DFT results

r2SCAN+rVV10 with HSE06 band edges predicts that O vacancy in Sb2OTe2 in C2/m (in the growth that favours it most) (remark: further charges may be stable) has a defect formation energy at the valence band maximum (q = +2) of 0.28 eV.

HSE06 predicts that the (101) surface of ordered BeSn0.5Ge0.5P2 in I-4 (P-terminated, with Be beneath, from the bulk band edges) has an ionization potential of 5.5 eV.

r2SCAN gives the (21-30) surface of ScGaO3 in P6_3cm (terminated by Ga0.5O (out of ScGaO3), with half a plane of O, ScGa0.5O (out of ScGaO), half a plane of O and ScGaO3 beneath, from the bulk band edges) an electron affinity of 2.7 eV.

HSE06 gives TbH2Br in R-3m (remark: 4f levels left out) a calculated E_g (monolayer) of 2.49 eV.

HSE06 gives a random solid solution of LaLu0.75Sc0.25O3 in Pnma a band gap to the lowest conduction band at (0.5, 0, 0.5) on the Brillouin zone boundary of 6.45 eV.

HSE06 gives Sr on Hf's site next to Ta on Hf's site in HfO2 in Pca21 a metastable acceptor ionization energy (0/-) of 0.91 eV, a metastable charge-state transition level (0/-) under the CBM of 5.18 eV, a metastable charge-state transition level (2-/3-) referenced to the VBM of 5.53 eV and a metastable charge-state transition level (2-/3-) under the CBM of 0.55 eV.

r2SCAN predicts that the (010) surface of ZrAuZnSn in Pmmm (AuSn-terminated, with ZrZn beneath) has an electron work function of 4.7 eV.

r2SCAN+rVV10 with HSE06 band edges gives a selenium vacancy in Ge3TeSe2 in P3m1 (Wyckoff 1c, x = 2/3, y = 1/3, z = 0.12) (remark: further charges may be stable) a charge-state transition level (2+/0) referenced to the VBM of 0.34 eV and a charge-state transition level (2+/0) under the CBM of 0.35 eV.